Simulation summary

Crystal  Space group  System  Method  Remark  Result  measured
GeSi3O8  P2/m, monoclinic  -  HSE03  -  calculated smallest direct gap 5.654 eV  -
B2NAs  Amm2  -  GFN1-xTB (tight binding)  doubtful: it relaxed to a cell whose proportions differ from the given one's by over 8%  cell volume per atom 12 Å3/atom  -
TiV3O8  Pmmm  -  SevenNet-0 (machine-learned potential)  -  E − E(Immm ordering) -3.311 meV atom⁻¹  -
IrNiSi2  Pmm2, orthorhombic  -  GGA-PBE  -  cell volume per atom 13 Å3/atom  -
Li2PbO2  C2/c, monoclinic  -  revPBE  -  average electron effective mass 0.58 m0  -
BiInGa2O6  R-3, rhombohedral  ordered, space group R-3, 0% unlike pairs  DFT-LDA  doubtful: it includes the strain energy of another functional's geometry  ΔE_f -1.8 eV atom⁻¹  -
AgAl3  P-6m2  -  GGA-PBEsol  -  cell volume per atom 16 Å3/atom  -
Hf4AuCu  C2/m, monoclinic  -  GGA-PBEsol  -  cell volume per atom 19 Å3/atom  -
Fe6SnAs  P-6m2, hexagonal  under biaxial strain of -3% in the (0001) plane  SCAN  -  calculated band-gap energy 0.0 eV  -
HfTi3Si2Ge2  Pmmm, orthorhombic  -  PET-OMat-S (machine-learned potential)  -  wavenumber of the lowest-lying optical phonon at the Brillouin zone centre (negative if imaginary) -72.15 cm-1  -
rhombohedral aluminum carbide  -  (0001) biaxial strain, ε_∥ = +4.5%, ε_⊥ = 0  r²SCAN  -  calculated smallest direct gap 2.246 eV  -
Mn2AsPSe6  -  nanosheet  r2SCAN+rVV10  -  maximum site-projected spin moment 3.939 Bohr magnetons  -
HfZrS4  P-3m1, trigonal  uniaxial strain ∥ [1-100]: -2.4%, transverse dimensions constant  LDA (VWN)  -  calculated band-gap energy 0.5 eV  -
LaGa2  P6/mmm  +0.75% biaxial strain in the (0001) plane  r²SCAN  -  calculated band-gap energy 0.0 eV  unstrained LaGa2 (P6/mmm): band gap = 0 eV (a metal, no gap)
InSc3O6  Cm, monoclinic  under biaxial strain of +1.2% in the (010) plane  GGA-PBE  -  calculated smallest direct gap 3.485 eV  -
YPtGa  P-62m, hexagonal  -  PET-OMat-S (machine-learned potential)  -  bulk elastic modulus 104 GPa  -